First-principles data

Crystal, System, Theory, Remark, Result
adsorbed CH3CNHCH2 on Co/Si-terminated CoSi2(110), -, rev-vdW-DF2, this method missed its lab check, "ΔE_form with CH4, NH3 and H2 gases as the energy reference 2.41 eV"
interstitial F near the interface of amorphous Al2O3 on amorphous InGaZnO4, "0.2 Å into the amorphous Al2O3 from interface 1, bonded to 2 Al at charge +1, bonded to 3 Al at charge -1, Fermi level at the VBM of amorphous InGaZnO4, against F2 molecules", HSE06, one site in one model; includes a wider rearrangement of the stack; the defect moves or rebonds away from this site; not checked against measurements, ΔH_f (q = +1) -2.39 eV
a Si vacancy near the interface of nitrided SiO2 on Si0.75Ge0.25(110) strained to Si, "2.7 Å into the Si0.75Ge0.25 from interface 1, at a site bonded to 2 Ge + 2 Si, Fermi level at the VBM of Si0.75Ge0.25, against Si", r²SCAN, one site in one model; not checked against measurements, ΔH_f (q = -1) 3.34 eV; ΔH_f (q = -2) 4.00 eV
a Ga vacancy near the interface of pseudomorphic Al0.25Ga0.75N on GaN(0001), "6.1 Å into the Al0.25Ga0.75N from interface 2, the N face, (000-1), of GaN against Al0.25Ga0.75N, at a site bonded to 4 N, Fermi level at the VBM of GaN, against α-Ga", r²SCAN, one site in one model; not checked against measurements, ΔH_f (q = 0) 7.44 eV; ΔH_f (q = -1) 8.30 eV; ΔH_f (q = -2) 9.52 eV; ΔH_f (q = -3) 11.12 eV
SiH2I on Ni-terminated δ-Ni2Si(100) (b < a < c setting) with 2.9 CH2CHCH2 nm⁻² preadsorbed, periodic surface cell of 1.05 square nanometres, RPBE//rev-vdW-DF2, the same calculation in rev-vdW-DF2 missed its lab check on clean surfaces, "ΔE_form with SiH4, HI and H2 gases as the energy reference -0.59 eV"
adsorbed CHC(C)CC on Al/Ru-terminated RuAl(110), -, RPBE//rev-vdW-DF2, the same calculation in rev-vdW-DF2 missed its lab check, formation energy w.r.t. CH4(g) + H2(g) 9.16 eV
interstitial O near the GeO2/Ge(001) interface, "d = 1.2 Å into Ge, interface 1, q = 0: bonded to 2 Ge, q = -2: bonded to 2 Ge, E_F at VBM of Ge, referenced to O2 molecules", r²SCAN, one site in one model; the defect moves or rebonds away from this site; not converged with the cell's size; not checked against measurements, ΔH_f (q = 0) -2.33 eV; ΔH_f (q = -2) -1.14 eV
Si_Ga near the Si3N4/Al0.25Ga0.75N polar-face interfaces, "3.9 Å into the Al0.25Ga0.75N from interface 2, the N face, (000-1), of Al0.25Ga0.75N against Si3N4, at a site bonded to 4 N, Fermi level at the VBM of Al0.25Ga0.75N, against Si and α-Ga", r²SCAN, one site in one model; not checked against measurements, ΔH_f (q = +1) -2.80 eV
C on Si's site near the interface of SiO2 on the polar faces of 4H-SiC (model 3), "5.1 Å into the amorphous SiO2 from interface 1, the Si face, (0001), of 4H-SiC against SiO2, at a site bonded to 4 O, Fermi level at the VBM of 4H-SiC, against graphite and Si", HISS, one site in one model; not checked against measurements, ΔH_f (q = 0) 7.87 eV; ΔH_f (q = -1) 11.49 eV
CCCCC adsorbed on Al/Cu-terminated θ-CuAl2(101), -, r2SCAN+rVV10//rev-vdW-DF2, the same calculation in rev-vdW-DF2 missed its lab check; the surface itself rearranges, formation energy w.r.t. CH4(g) + H2(g) 10.58 eV
SiCl adsorbed on Si-terminated Mo3Si(110) precovered with 14.8 F per nm², periodic surface cell of 1.35 square nanometres, optB88-vdW//rev-vdW-DF2, "the same calculation in rev-vdW-DF2 missed its lab check on clean surfaces; the surface itself rearranges; the layer rearranges into a higher form than its reference, and a lower one may exist; the layer has a lower arrangement that the search missed; may include a further rebuilding of the surface", "ΔE_form with SiH4, HCl and H2 gases as the energy reference -0.74 eV"
interstitial O atom in the vicinity of the a-ZrO2/a-Al2O3 interface, "1.5 Å into the amorphous Al2O3 from interface 1, bonded to 1 Al + 3 Zr at charge +2, bonded to 3 Al + 1 Zr at charge -2, Fermi level at the VBM of amorphous ZrO2, against O2 molecules", r²SCAN, one site in one model; the defect moves or rebonds away from this site; its depth differs with its charge; not checked against measurements, ΔH_f (q = +2) -0.23 eV; ΔH_f (q = +1) 0.47 eV
Rh(CH2CHCH2)2(CH2CHCH) adsorbed on Rh(100), -, rev-vdW-DF2, "this method missed its lab check; a bond is so stretched that an adsorbate may be little more than its pieces; some starts fell apart, so it may be short-lived", formation energy w.r.t. Rh(s) + CH4(g) + H2(g) 6.26 eV
COOH adsorbed on Mo(110) precovered with 10.7 CO per nm², 1.12 nm² cell, rev-vdW-DF2, this method missed its lab check on clean surfaces, "ΔE_form with H2O, CH4 and H2 gases as the energy reference 1.45 eV; adsorption energy penalty vs. the clean surface (positive = weaker binding) 0.89 eV"
OH on CH3C/Ir(111) at a precoverage of 5.8 CH3C/nm², periodic surface cell of 1.03 square nanometres, optB88-vdW//rev-vdW-DF2, the same calculation in rev-vdW-DF2 missed its lab check on clean surfaces, formation energy w.r.t. H2O(g) + H2(g) 0.17 eV; adsorption energy penalty vs. the clean surface (positive = weaker binding) -0.01 eV
SiH3 adsorbed on Ru/Si-terminated CsCl-type RuSi(110) precovered with 16.5 Ru per nm², periodic surface cell of 0.97 square nanometres, r2SCAN+rVV10//rev-vdW-DF2, the same calculation in rev-vdW-DF2 missed its lab check on clean surfaces; may include the slab's own magnetism; the program warned about an electronic state, formation energy w.r.t. SiH4(g) + H2(g) -2.51 eV; adsorption energy penalty vs. the clean surface (positive = weaker binding) -1.06 eV
interstitial H in amorphous In-Hf-Zn oxide (In:Hf:Zn = 3:1:2), "mean over sites, Fermi level at the conduction band minimum, against ½H2", HISS, "a learned potential made the glass; not checked against measurements; some of its traps are shallow in r2SCAN, and may ionise in a larger cell", charged-state formation energy (q = -1) 0.07 eV
N on O's site near the interface of amorphous SiO2 on amorphous InGaZnO4, "0.8 Å into the amorphous InGaZnO4 from interface 1, at a site bonded to 1 Ga + 1 In + 1 Si, Fermi level at the VBM of amorphous InGaZnO4, against N2 molecules and O2 molecules", HISS, one site in one model; includes a wider rearrangement of the stack; not converged with the cell's size; an unsure charge correction; not checked against measurements, ΔH_f (q = +5) -8.60 eV; ΔH_f (q = +4) -5.26 eV
oxygen vacancy near the a-La2O3/a-SiO2 interface, "distance to interface 2 = 0.8 Å, in a-La2O3, neighbors 3 × La, 1 × Si, E_F − E_VBM(a-La2O3) = 0, μ from the O2 molecule", HISS, one site in one model; the defect moves or rebonds away from this site; not converged with the cell's size; not checked against measurements, ΔH_f (q = +1) 3.36 eV
SiH2I adsorbed on Ni/Si-terminated NiSi(111) precovered with 1.9 dmap per nm², "1.54 nm² cell, dmap: 1-dimethylamino-2-propoxide", rev-vdW-DF2, this method missed its lab check on clean surfaces; the layer has a lower arrangement that the search missed, "ΔE_form with SiH4, HI and H2 gases as the energy reference -1.84 eV"
interstitial O atom in the vicinity of the a-HfO2/a-InGaZnO4 interface, "0.8 Å into the amorphous HfO2 from interface 2, bonded to 1 Hf + 1 In + 1 O at charge 0, bonded to 3 Hf + 1 In at charge -2, Fermi level at the VBM of amorphous InGaZnO4, against O2 molecules", r²SCAN, one site in one model; not converged with the cell's size; not checked against measurements, ΔH_f (q = -2) 3.19 eV
a Si vacancy near the interface of HfO2/SiO2 on Si(110), "6.5 Å into the Si from interface 1, the upper (110) face of Si against SiO2, at a site bonded to 4 Si, Fermi level at the VBM of Si, against Si", r²SCAN, one site in one model; a nearby site is lower; a lower state of another sort isn't counted; a broken-symmetry spin state; not checked against measurements, ΔH_f (q = 0) 3.50 eV
fluorine incorporated in place of oxygen in an amorphous In-Zn-O network (In-to-Zn ratio of 2 to 1), "O site, d(In–O) = 2.05, 2.11, 2.13 Å in the defect-free cell, E_F = E_CBM, chemical potentials from ½F2 and ½O2", DD-PBE0, a learned potential made the glass; not checked against measurements; one site in one model; includes a lasting rearrangement of the glass, charged-state formation energy (q = +1) -1.05 eV
adsorbed CNH2 on Pt(111), -, RPBE//rev-vdW-DF2, the same calculation in rev-vdW-DF2 missed its lab check, "ΔE_form with CH4, NH3 and H2 gases as the energy reference 1.27 eV"
interstitial H in amorphous In2O3 (in cells of 150 atoms), "mean over sites, Fermi level at the conduction band minimum, against ½H2", HSE06, "a learned potential made the glass; not checked against measurements; some of its traps are shallow in r2SCAN, and may ionise in a larger cell", charged-state formation energy (q = -1) 1.34 eV
"CHNH on the Al/Cu-terminated η2-CuAl(001) surface, with a the longest and b the shortest cell axis", -, optB88-vdW//rev-vdW-DF2, the same calculation in rev-vdW-DF2 missed its lab check, "ΔE_form with CH4, NH3 and H2 gases as the energy reference 0.75 eV"
adsorbed CH2CHC on Si/Ti-terminated Ti5Si3(0001), -, RPBE//rev-vdW-DF2, the same calculation in rev-vdW-DF2 missed its lab check; the program warned about an electronic state, formation energy w.r.t. CH4(g) + H2(g) 3.23 eV
adsorbed CH2OH on Ru(0001) with preadsorbed O at 5.9 atoms/nm², periodic surface cell of 1.02 square nanometres, r2SCAN+rVV10//rev-vdW-DF2, the same calculation in rev-vdW-DF2 missed its lab check on clean surfaces, "ΔE_form with CH4, H2O and H2 gases as the energy reference 1.00 eV; adsorption energy penalty vs. the clean surface (positive = weaker binding) 0.27 eV"
atomic H adsorbed on Al-terminated γ-TiAl(110) precovered with 4.4 N(CH3)2 per nm², periodic surface cell of 1.37 square nanometres, rev-vdW-DF2, this method missed its lab check on clean surfaces, formation energy relative to H2(g) -0.80 eV; adsorption energy penalty vs. the clean surface (positive = weaker binding) -0.24 eV
chlorine incorporated in place of oxygen in an amorphous Ga-Zn-O network (Ga-to-Zn ratio of 1 to 1), "at an O site with original bond lengths of 1.86 and 1.87 Å (Ga–O) and 1.93 Å (Zn–O), E_F at the CBM, relative to ½Cl2 and ½O2", HSE06, "a learned potential made the glass; not checked against measurements; one site in one model; the ion has left its site, so it's more like an interstitial near a neutral vacancy", charged-state formation energy (q = -1) 2.47 eV
Al(CH3CH(CH2)CH3)Cl adsorbed on Al-terminated D023-ZrAl3(110), -, RPBE//rev-vdW-DF2, the same calculation in rev-vdW-DF2 missed its lab check, "energy of formation from Al(s), CH4(g), HCl(g) and H2(g) 1.49 eV"
interstitial O near the interface of amorphous HfO2 on amorphous In2O3, "1.1 Å into the amorphous In2O3 from interface 2, bonded to 2 In + 1 O at charge +2, bonded to 1 Hf + 3 In at charge -2, Fermi level at the VBM of amorphous In2O3, against O2 molecules", HSE06, one site in one model; its depth differs with its charge; not checked against measurements, ΔH_f (q = +1) 0.01 eV